ωB97X-D3(BJ) gives gaseous SbF5⁺ (doublet, cation of: antimony pentafluoride) a zero-point vibrational energy of 0.271 eV, a harmonic wavenumber of the lowest-frequency vibration of 44 cm-1 and a highest harmonic frequency ω_max of 790 cm-1.
ωB97X-D3(BJ) gives gaseous CdS (name: cadmium monosulfide) a zero-point vibrational energy of 0.025 eV and a vibrational frequency (harmonic) of 398 cm-1.
ωB97X-D3(BJ) gives gaseous GeH2(iPr) (name: dihydrido(isopropyl)germanium) a zero-point vibrational energy of 2.946 eV.
ωB97X-D3(BJ) predicts that gaseous TaCl4(OMe)⁻ (doublet, anion of: tetrachloro(methoxo)tantalum) has a zero-point vibrational energy of 1.265 eV.
ωB97X-D3(BJ) predicts that gaseous Si(nBu)F2⁻ (singlet, anion of: butyldifluorosilicon) has a zero-point vibrational energy of 3.465 eV.
ωB97X-D3(BJ) predicts that gaseous Fe(O2CH)2 (name: bis(formato)iron) has a zero-point vibrational energy of 1.288 eV.
ωB97X-D3(BJ) gives gaseous ZnH(NH2) (name: amidohydridozinc) a zero-point vibrational energy of 0.834 eV, a harmonic wavenumber of the lowest-frequency vibration of 268 cm-1 and a highest harmonic frequency ω_max of 3688 cm-1.
ωB97X-D3(BJ) gives gaseous BCl3(SMe2) (name: trichloro(dimethyl sulfide)boron) a zero-point vibrational energy of 2.359 eV.
ωB97X-D3(BJ) gives gaseous CH2NHMe⁺ (singlet, cation of: methylaminomethyl radical) a zero-point vibrational energy of 2.267 eV.
ωB97X-D3(BJ) gives gaseous GaF3(thf)⁻ (doublet, in loosely held pieces, anion of: trifluoro(tetrahydrofuran)gallium) a zero-point vibrational energy of 3.384 eV.
ωB97X-D3(BJ) predicts that gaseous CuI2⁺ (triplet, cation of: copper diiodide) (remark: a ground state's spin is unsure) has a zero-point vibrational energy of 0.030 eV.
ωB97X-D3(BJ) gives gaseous GeH2(iBu)⁻ (singlet, anion of: dihydrido(isobutyl)germanium) a zero-point vibrational energy of 3.661 eV.